{"formula": "SrCaFeNbO6", "sg": "F-43m", "xc": "r²SCAN+U", "average Bader volume of Sr [Å³]": 15.9, "average Bader volume of Ca [Å³]": 12.9, "average Bader volume of Fe [Å³]": 7.1, "average Bader volume of Nb [Å³]": 8.5, "average Bader volume of O [Å³]": 13.2}
{"formula": "K3Sr2NpS6", "sg": "C2/m", "xc": "r²SCAN+rVV10", "average Bader volume of K [Å³]": 21.5, "average Bader volume of Sr [Å³]": 18.9, "average Bader volume of Np [Å³]": 18.4, "average Bader volume of S [Å³]": 35.2}